Crystal & Symmetry & Case & Functional & Result \\
\hline
orthorhombic CoTe2 & Pnnm & Zn substituting for Co, 1 in 8 & LDA & near-Fermi-level density of states (DOS, window half-width ≈ 0.4 eV) 0.703 states/eV per atom; net spin magnetic moment per cell 0.000 Bohr magnetons; largest atomic spin magnetic moment 0.000 Bohr magnetons \\
C5 Mo1 Si4 & P3m1, trigonal & Ga-for-Si substitution (Ga(Si)) (site 4 of 4), 1 of 16 replaced & WC & near-Fermi-level density of states (DOS, window half-width ≈ 0.4 eV) 0.164 states/eV per atom \\
TiSnS4 & P2/m & Nb substituting for Ti, 1 in 4 & r²SCAN & near-Fermi-level density of states (DOS, window half-width ≈ 0.4 eV) 0.155 states/eV per atom \\
Ag1 Au1 Zn2 & Fm3̄m, cubic & neutral missing Ag atom (v(Ag)), 32-atom supercell & BLYP & near-Fermi-level density of states (DOS, window half-width ≈ 0.4 eV) 0.261 states/eV per atom \\
C3 Ta2 Zr1 & P3̄m1, trigonal & B-for-C substitution (B(C)) (next to 6 Ta), with 16.7% boron & GGA-PBE & near-Fermi-level density of states (DOS, window half-width ≈ 0.4 eV) 0.275 states/eV per atom \\
Cr1 Fe1 N2 & P3m1, trigonal & S-for-N substitution (S(N)) (next to 1 Cr and 3 Fe), with 5.56% sulfur & GGA-PBE & near-Fermi-level density of states (DOS, window half-width ≈ 0.4 eV) 0.712 states/eV per atom; spin polarization near the Fermi level 3.85 %; net spin magnetic moment per cell 13.23 Bohr magnetons; largest atomic spin magnetic moment 1.752 Bohr magnetons \\
Mo1 Pt1 Te4 & P6̄m2, hexagonal & Fe-for-Mo substitution (Fe(Mo)), 1 of 4 replaced & rVV10 & near-Fermi-level density of states (DOS, window half-width ≈ 0.4 eV) 0.592 states/eV per atom; spin polarization near the Fermi level 3.57 %; net spin magnetic moment per cell 2.259 Bohr magnetons; largest atomic spin magnetic moment 2.128 Bohr magnetons \\
D023 HfAl₃ & I4/mmm, tetragonal & Ta-for-Hf substitution (Ta(Hf)), 1 of 10 replaced & GGA-PBE & near-Fermi-level density of states (DOS, window half-width ≈ 0.4 eV) 0.285 states/eV per atom \\
C4 Hf1 Nb1 Ta2 & P1̄, triclinic & - & LAK & near-Fermi-level density of states (DOS, window half-width ≈ 0.4 eV) 0.287 states/eV per atom \\
Cu2 O3 Sr1 & Cmmm, orthorhombic & neutral missing O atom (v(O)) (6-fold site), 36-atom supercell & GGA-PBEsol & near-Fermi-level density of states (DOS, window half-width ≈ 0.4 eV) 0.330 states/eV per atom \\
CoRuNi3Si10 & Imm2 & - & GGA-PBEsol & near-Fermi-level density of states (DOS, window half-width ≈ 0.4 eV) 0.230 states/eV per atom; enthalpy of mixing ΔH_mix from the Immm end members Co₂Ni₃Si₁₀ and Ru₂Ni₃Si₁₀ -0.161 meV atom⁻¹ \\
ordered Ta₀.₆Nb₀.₄C & C2/m, monoclinic & Hf-for-Ta substitution (Hf(Ta)) (site 2 of 2), with 16.7% hafnium & revTPSS & near-Fermi-level density of states (DOS, window half-width ≈ 0.4 eV) 0.328 states/eV per atom \\